First-principles data

Within HISS, a C DB backed by three Si atoms near the interface of SiO2 with the polar faces of 4H-SiC, interface model 3 (0.9 Å into the 4H-SiC from interface 2, the C face, (000-1), of 4H-SiC against SiO2, Fermi level at the VBM of 4H-SiC, against H2 molecules) (remark: one site in one model; not checked against measurements) is found to have a formation energy starting from the H-saturated site, charge state q = +1 of 2.40 eV, a formation energy starting from the H-saturated site, charge state q = 0 of 2.21 eV and a formation energy starting from the H-saturated site, charge state q = -1 of 4.36 eV. the gas-phase reaction vtms → Si(CH3)3 + CH2CH (vtms: vinyltrimethylsilane, SiC5H12) was studied in CCSD(T)//PBE0-D3(BJ) (remark: not checked against measurements), where its heat of reaction, ΔH, at 298 K equals 418.2 kJ/mol. Within r²SCAN, an O atom (bonded to 2 Ga and 1 Zn; 3.07 Å from the defect) at interstitial H (charge +1; as a hydroxyl; nearest metals Ga at 2.2 Å, Zn at 2.4 Å, Zn at 2.5 Å, Zn at 2.6 Å and Ga at 2.7 Å) in amorphous Ga-Zn oxide (Ga:Zn = 1:1) (remark: not checked against measurements; a learned potential made the glass; without the cell's charged background, about 0.2 eV higher per unit of positive charge; with the core hole its sign may differ) is found to have an initial-state O 1s core-level shift (CLS) from the mean O binding energy in the defect-free film of 0.15 eV and an initial-state oxygen 1s core-electron binding energy minus that of the same atom without the defect of 0.00 eV. the gas-phase electron-impact dissociative ionization WCl(OH) + e⁻ → Cl⁺ + W(OH) + 2e⁻ was studied in B2GP-PLYP-D3(BJ)//ωB97X-D3(BJ) (remark: not checked against measurements; a ground state's spin is unsure), where its thermodynamic energy threshold E_thr at 0 K equals 17.84 eV. an antiparallel bilayer of ZrS2 on H-MoTe2 in AbA AcB stacking (sites lettered from the bottom, anions in capitals, strained to a common lattice) was studied in rev-vdW-DF2 (remark: not checked against measurements; rough, as the gap is nearly or fully closed), where its out-of-plane potential difference (top minus bottom, in vacuum) equals -455.6 mV. Within HSE06 on r2SCAN geometries, an O atom (bonded to 1 In and 2 Zn at 1.86 to 2.02 Å) in amorphous In-Ga-Zn oxide (In:Ga:Zn = 4:2:3) (defect-free, quenched sample 4) (remark: such values missed their lab check; a learned potential made the glass) is found to have an oxygen-17 quadrupolar coupling C_Q of 5.21 MHz. The reaction Ru(PhEt)(Et-chd) → Ru(PhEt)* + Et-chd* (Ru(PhEt)(Et-chd) = (1-ethyl-1,4-cyclohexadiene)(ethylbenzene)ruthenium) at a full inhibitor layer of (dimethylamino)trimethylsilane (bound by SiMe3(NMe2) → SiC5H14N* + ½ H2; 1.9 per nm²), less one molecule per cell, on bare ruthenium(0001) (1.57 nm² supercell) was studied in rev-vdW-DF2//r2SCAN+rVV10 (remark: not checked against measurements; from a constrained structure, not a true saddle; the inhibitors move aside, over an unknown barrier), where its ΔE‡ relative to the separated reactants equals -0.55 eV, its activation energy from the adsorbed state equals 0.63 eV and its ΔE‡ shift of the TS level by the inhibitor (inhibited − uninhibited, best site on each) equals 1.11 eV. Li on Zn's site next to S on O's site in wurtzite ZnO in P63mc (charge -1, atom: Zn with 3 O at 1.97 to 1.98 Å and 1 S at 2.23 Å, 2.2 Å from the defect) was studied in HSE06 ΔSCF on r2SCAN geometries (remark: such values missed their lab check, which had only other elements), where its Zn 2p binding energy shift with respect to the pristine bulk equals -0.38 eV. A complex of a vacancy on the zinc sublattice and a tungsten dopant on an indium site in InGaZnO4 in P2/m (Ga and Zn ordered in rows, charge +2, spin 1/2, on the In site with 6 O at a mean 2.19 Å, about C1 symmetry, nucleus: W with 7 O at 1.80 to 2.38 Å, part of the defect, 4.26 Å from the atom with the most spin) was studied in PBEsol on HSE06 geometries (remark: transition-metal guests' couplings missed their lab check; not fully relaxed; the isotropic part lacks core polarization), where its axial hyperfine parameter b for ¹⁸³W (with A∥ = a + 2b) equals -0.04 MHz. Within CCSD(T)//ωB97X-D3(BJ), the gas-phase dissociative electron attachment e⁻ + Ir(OMe)2 → Ir(OMe) + OCH3⁻ (remark: not checked against measurements; a ground state's spin is unsure) is found to have a thermodynamic energy threshold E_thr at 0 K of 2.19 eV. Within HSE06, LiCu2Si in Fm-3m (remark: not checked against measurements) is found to have a specific Sharvin conductance, (001) plane of 0.816 ×10¹⁵ S/m², a specific Sharvin conductance, (110) plane of 0.813 ×10¹⁵ S/m², a specific Sharvin conductance, (111) plane of 0.839 ×10¹⁵ S/m² and a ballistic conductance per area, mean over all planes of 0.823 ×10¹⁵ S/m². Cr single atom + V_S(top) in free-standing 1T-HfS2 monolayer was studied in HSE06+rVV10 on r2SCAN+rVV10 geometries (remark: not checked against measurements; assumes that the spin changes freely), where its penetration barrier from above, relative to the landing site equals 2.28 eV and its energy barrier for penetration through the sheet from below, measured from the landing site equals 2.29 eV.